With MGGAC, we obtain for tetragonal BeCu2GeS4 [No. 82] a median ħω of optical transitions of 6.369 eV.